Calculated properties

Crystal & Space group & Method & Remark & net magnetic moment μ [Bohr magnetons per atom] \\
\hline
YFeSc2O6 & P-1 & r2SCAN+U & - & 0.00 \\
Ta2VN5 & P63/mmc & r2SCAN & - & 0.00 \\
BaZnO & P4/mmm & r2SCAN & - & 0.00 \\
MgNi2Bi & Amm2 & r2SCAN+rVV10 & the magnetic order is undecided & 0.00 \\